DFT results

ordered Ga₁.₅Al₀.₅O₃ in Cm, monoclinic, +0.75% [001] uniaxial strain by PBE => effective mass of electrons 0.26 m_e